Calculated properties

YRh4Ga2Al (space group R-3m, No. 166), (10-10)-oriented surface, 5.0 Å thick layer; HSE06; density of electronic states g(E) within roughly 0.2 eV on either side of the Fermi level: 0.395 states/eV per atom
Hf3Te2 (space group I4/mmm, No. 139), Pb_{Hf} defect (13-fold site), substitution level 1/15; HSE06+D3(BJ); density of electronic states g(E) within roughly 0.4 eV on either side of the Fermi level: 0.412 states/eV per atom
Mn7As4 (space group P-6m2, No. 187); PET-OMat-S (machine-learned potential); E_form: -0.18 eV/atom
CaYNi4Si4 (space group Cmmm, No. 65); PBEsol; density of electronic states g(E) within roughly 0.4 eV on either side of the Fermi level: 0.628 states/eV per atom
AuBiO2 (space group P21/m), (010) surface, 10.9 Å film; r2SCAN; electron affinity: 3.43 eV
YAg2Al (space group Fm-3m, No. 225), (110)-oriented surface, 9.5 Å thick layer; r2SCAN; surface energy: 1.18 J/m²
Cs3TeO3F3 (space group R3, No. 146), S_{F} defect, substitution level 1/9; r2SCAN+D3(BJ); substitution energy E_sub: 4.75 eV
Ti4Rh3 (space group R-3), neutral Rh-on-Ti antisite (next to 7 Rh and 1 Ti), 28-atom cell, Rh-rich; SevenNet-l3i5 (machine-learned potential); defect formation energy: -1.42 eV